DFT results

- monoclinic WTeO₅ (P2₁, #4): r²SCAN largest thin-film transverse piezoelectric coefficient e31,f 4.85 C/m², maximum piezoelectric energy-harvesting FOM (e31,f)²/(ε_0ε_r) 71.6 GPa